Within r²SCAN+rVV10 on rescaled rev-vdW-DF2 geometries, Ru in place of one Si atom in the top plane of the Si-terminated MnP-type RhSi(011) surface (axes chosen so that b < a < c) (remark: the same calculation in rev-vdW-DF2 missed its lab check on pure metals) is found to have a substitution energy of Ru for Si relative to bulk Ru and bulk Si of 3.46 eV and a seg. energy (ref. like site at depth 4.2 Å, negative favors this site) of -0.71 eV.
Zn substituting for one Ru atom at a depth of 0.2 Å in Ru/Si-terminated RuSi(110) (CsCl structure) was studied in RPBE on rescaled rev-vdW-DF2 geometries (remark: the same calculation in rev-vdW-DF2 missed its lab check on pure metals), where its substitution energy of Zn for Ru relative to bulk Zn and bulk Ru equals 1.11 eV and its seg. energy (ref. like site at depth 4.2 Å, negative favors this site) equals -1.67 eV.